a-Al2O3 on a-InGaZn4O7, O vacancy with added 2 F (charge 0; 0.9 Å into the amorphous Al2O3 from the interface; nearest its centre are F at 0.8 Å, Al at 1.5 Å and F at 1.7 Å) in a stack
functional: PBEsol on HSE06 geometries
remark: atoms' shifts narrowly missed their lab check; one small model of the interface
defect-induced initial-state ΔEB(Al 2p) for one atom at a distance of 3.6 Å from the defect center: 0.08 eV
defect-induced initial-state ΔEB(Zn 2p) for one atom at a distance of 3.7 Å from the defect center: 0.00 eV
defect-induced initial-state ΔEB(O 1s) for one atom at a distance of 3.8 Å from the defect center: -0.01 eV
defect-induced initial-state ΔEB(O 1s) for one atom at a distance of 3.9 Å from the defect center: -0.67 eV
defect-induced initial-state ΔEB(O 1s) for one atom at a distance of 4.0 Å from the defect center: 0.05 eV
defect-induced initial-state ΔEB(O 1s) for one atom at a distance of 4.1 Å from the defect center: 0.00 eV

SiO2 layer on Si0.75Ge0.25(110) strained to match silicon in-plane, Si dangling bond (backed by three Si, a centre of the Pb family) near the interface, 0.7 Å into the Si0.75Ge0.25 from interface 2, total charge +1, reaction: Si-H → bare Si + H in a nearby bond
functional: DFT (r2SCAN)
remark: one path at one site in one model; an end point may not be fully relaxed; only H's modes are counted; the same calculation in HSE06 missed its lab check
zero-point energy of the transition state minus that of the reactant state, with hydrogen: -0.068 eV
zero-point energy contribution to the forward reaction barrier for deuterium: -0.048 eV
ZPE correction to the reverse activation energy (H): -0.070 eV
zero-point energy correction to the reverse barrier for deuterium: -0.049 eV
zero-point energy contribution to ΔE of reaction, with hydrogen: 0.001 eV
zero-point energy contribution to ΔE of reaction, with deuterium: 0.001 eV

first saddle point on the reaction path for Si–N bond breaking by water with H3PO4 assistance in the water-solvated SiN_x model cluster Si(NH2)2F-NH2, 3 further explicit waters, etchant at 1 mol/L, associative path; at this point: Si-O forms
functional: B3LYP-D4/C-PCM
Si-N bond distance (bond to the leaving group): 1.821 angstrom
abs(ν_imag): 74 1/cm
length of the partially formed Si-O bond: 2.935 angstrom
angle of the bond being formed to the leaving-group bond: 71 deg

Ni_6 cluster on monolayer MoSe2, lowest form found, unreacted with the surface
functional: HSE06+D3(BJ)//r2SCAN+rVV10
remark: the same calculation in r2SCAN+rVV10 missed its lab check
energy gain per atom on clustering of isolated adatoms (positive if clustering is favorable): 0.27 eV
average energy per atom needed to remove all atoms of the cluster from the surface to vacuum as free atoms: 2.39 eV

a-InZnO (In:Zn = 5:1), In atom (bonded to 5 O; 2.15 Å from the defect) at an O vacancy (charge +2; the missing O was bonded to 4 In; nearest metals In at 2.1 Å, In at 2.2 Å, In at 2.3 Å, In at 2.3 Å and In at 3.4 Å)
functional: DFT (r2SCAN)
remark: such values missed their lab check, which had only other elements; a learned potential made the glass; includes a lasting rearrangement of the glass
¹¹⁵In NQCC (C_Q): 244 MHz
EFG asymmetry parameter η: 0.13

amorphous 1:1:4 indium-gallium-zinc oxide, Zn atom (neighbours O at 1.93, 1.98 and 2.02 Å; nearest metal Zn at 2.93 Å; 1.89 Å from the defect) with the most spin in its sphere at an O vacancy (charge +1; the missing O was bonded to 4 Zn; nearest metals Zn at 1.9 Å, Zn at 1.9 Å, Zn at 2.7 Å, Zn at 2.7 Å and Zn at 3.4 Å)
functional: LAK on r2SCAN geometries
remark: not checked against measurements; a learned potential made the glass; it may ionize in a larger cell; the isotropic part lacks core polarization; this form is never the stable one in HSE06
A_iso(⁶⁷Zn): 393 MHz
⁶⁷Zn hyperfine tensor eigenvalue closest to zero: 382 MHz
principal ⁶⁷Zn HFCC (middle in magnitude): 383 MHz
⁶⁷Zn hyperfine principal value (largest in magnitude): 416 MHz

Si-O bond hydrolysis (Sn silicate cluster: Si(OH)3-OSn(OH)3, acid: H3O⁺, solvent: water), 3 further explicit waters, etchant at 1 mol/L, associative path
functional: LC-ωPBE-D3(BJ)/SMD//B3LYP-D4
remark: this method missed its lab check; includes the metal's uptake of water; the metal may hold too few waters; forms with a further bridge, which can be much lower, were left out
product-complex free energy at 25 °C, referenced to the free reactants: -17.6 kJ/mol

5-layer stack of WSe2 in AbA BcB AbA BcB CbC stacking, sites lettered from the bottom, anions in capitals
functional: DFT (LDA)
remark: not checked against measurements; the LDA lacks long-range dispersion
interlayer binding energy Eb per interface: 12.69 meV/Å²

zinc blende SiC, Pt interstitial migration, path: the lowest for long-range travel, charge 0
functional: DFT-PBEsol
remark: not checked against measurements
minimum eigenvalue of ΔPij = Pij(saddle) − ⟨Pij(ground state)⟩, averaged over orientations, P being the elastic dipole tensor (positive for expansion): -11.1 eV
intermediate principal value of the saddle-point elastic dipole tensor relative to the orientation-averaged ground state (positive = expansive): -6.0 eV
largest eigenvalue of ΔPij = Pij(saddle) − ⟨Pij(ground state)⟩ averaged over orientations (positive for lattice expansion): 18.6 eV

OSG (SiCOH) with two methyl groups per three Si atoms (modeled as Si27C18O45H54), reaction Si-CH3 + CH3OH → Si-OCH3 + CH4 of one molecule with one Si-CH3 bond, at one 1.84 Å bond picked for a low transition state and for a low product, with the attacked Si bonded to 3 O and 1 C, and the leaving C to 3 H and 1 Si at angles of 109°, 112° and 112° to the bond, with the molecule beside it, before it reacts
functional: r2SCAN+rVV10
remark: the glass is a bond-switching model
attacked-Si Bader charge: 3.16 e
partial charge (Bader) on the leaving C: -0.72 e
Bader effective charge of the O atom originating from the molecule: -1.18 e
Bader charge of the transferred hydrogen: 0.62 e

single V adatom on suspended graphene with a Stone–Wales (55-77) defect
functional: HSE06+rVV10 on r2SCAN+rVV10 geometries
remark: not checked against measurements; assumes that the spin changes freely
energy barrier for passing through the monolayer from the landing site: 3.54 eV

AlN, C interstitial, charge +1, spin 1/2, about Cs symmetry, nucleus: Al with 3 N at 1.85 to 1.86 Å and 1 C at 1.95 Å, 2.72 Å from the atom with the most spin, mean of 2 alike
functional: hybrid DFT (HSE06)
²⁷Al nuclear quadrupole coupling constant (NQCC): 9.99 MHz
EFG asymmetry parameter η: 0.18
Voronoi spin population of the atom: 0.064 electrons
site-projected net spin of s character (PAW sphere): 0.015 electrons
p-orbital spin population in the atom's PAW sphere: 0.034 electrons
d-orbital spin population in the atom's PAW sphere: 0.011 electrons